Formula  Space group  System  Method  Result
Pt5Ge  Cmmm  -  DFT (PBEsol)  mean density of states in a window of roughly ±0.2 eV centred on EF 0.898 states/eV per atom
Zn4GeSb3  Pm-3m  -  DFT (r2SCAN)  volume 21.3 A^3/atom
Zr2CoNiSi2  R-3m  -  PET-OMat-S (machine-learned potential)  heat of formation -0.34 eV/atom
Al2Hf2O7  C2/m  -  hybrid DFT (HSE06)  calculated bandgap 5.39 eV
Cu2Au3Sb  Cmmm  -  DFT (r2SCAN)  mean density of states in a window of roughly ±0.2 eV centred on EF 0.295 states/eV per atom
Ga5AlP4Sb2  P3m1  -  optB88-vdW  volume 24.1 A^3/atom
Hf5Sb4  I4/m  -  DFT (PBEsol)  volume 23.9 A^3/atom
VWMoPd  P4mm  P4mm order with 29% unlike pairs  PET-OMat-S (machine-learned potential)  volume 15.2 A^3/atom
Fe2Ni12GaSn  I4/mmm  -  PET-OMat-S (machine-learned potential)  elastic stiffness c44 110.5 GPa; Poisson's ratio (Voigt–Reuss–Hill average) 0.302; polycrystalline longitudinal elastic wave velocity vl 5.650 km s⁻¹; S-wave velocity of the polycrystalline material 3.010 km s⁻¹; Debye temperature from elastic constants 442.3 K
Ni3Ga  I4/mmm  +0.75% axial strain in the [110] direction  HISS  volume 10.9 A^3/atom
CuTiN2  Pnma  -  PET-OMat-S (machine-learned potential)  volume 11.1 A^3/atom
SrMgPd2Hg  I-4m2  -  PET-MAD-S 1.6 (machine-learned potential)  bulk modulus B0 68 GPa
Sc3Co2Al4  P-6  spins ferromagnetic  DFT (r2SCAN)  heat of formation -0.51 eV/atom
α-GeSe  Pnma  +1.5% uniaxial strain along [010]  r2SCAN+rVV10  longest Se–X distance (X = first-shell neighbor) 2.575 Å; mean ε_trans -0.693 %
Ti3Sn  Pm-3m  +1.6% biaxial strain in the (001) plane  HSE12s  average electron speed at the Fermi level 2.300 10⁵ m/s; E(ε) − E(0) 3.295 meV atom⁻¹; ⟨σ∥⟩ (tension positive) 2.012 GPa
MgY2Ni4Si3  P-4m2  +0.5% biaxial strain in the (110) plane  DFT (r2SCAN)  volume 15.4 A^3/atom